O vacancy with extra N near the Ga-terminated GaAs(001)/Al2O3 interface, 0.1 Å into the amorphous Al2O3 from interface 1, the upper cation-terminated (001) face of GaAs against Al2O3 by TASK (remark: one site in one model; shallow levels aren't counted) => lowest-energy charge state over the entire GaAs bandgap -1 e